the (001) monoclinic Ba2MgO3 surface in C2/c, #15 (12.5 Å thick layer) was studied in r2SCAN+D3(BJ), where its electron affinity equals 1.08 eV.